Computed values

[r2SCAN] AlGaCaSe₄ (space group I4̄): heat of formation = -1.25 eV per atom